Calculated properties

Q: What does r²SCAN give for tetragonal Lu<sub>2</sub>Ge<sub>2</sub>O<sub>7</sub>?
A: The rms displacement along one axis at 298 K (Lu) is 0.064 Å, the rms displacement along one axis at 298 K (Ge) is 0.063 Å and the rms displacement along one axis at 298 K (O) is 0.087 Å.